Simulation summary

A Zn atom (bonded to 5 O; 3.58 Å from the defect) at an O vacancy holding one H (charge -1; as H on metal; the missing O was bonded to 2 In, 1 Ga and 1 Zn; nearest metals Zn at 1.6 Å, In at 2.0 Å, In at 2.7 Å, Ga at 3.3 Å and Zn at 3.4 Å) in amorphous InGaZnO4 of low density (5.53 g/cm³) was studied in DFT (r2SCAN) (remark: such values missed their lab check; a learned potential made the glass; metals trap two of the electrons, and in HSE06 such forms are almost never as stable as charge +1; includes a lasting rearrangement of the glass), where its C_Q (e²qQ/h) of ⁶⁷Zn equals 13.5 MHz and its EFG asymmetry parameter η equals 0.82.
A Zn atom (bonded to 4 O; 3.86 Å from the defect) at an O vacancy (charge 0; the missing O was bonded to 2 In and 1 Zn; nearest metals Zn at 1.6 Å, In at 1.9 Å, In at 2.3 Å, Zn at 2.7 Å and Zn at 3.1 Å) in amorphous In-Zn-O with In:Zn = 1:3 was studied in HSE06 on r2SCAN geometries (remark: such values missed their lab check; a learned potential made the glass; it may ionize in a larger cell), where its C_Q (e²qQ/h) of ⁶⁷Zn equals -21.4 MHz.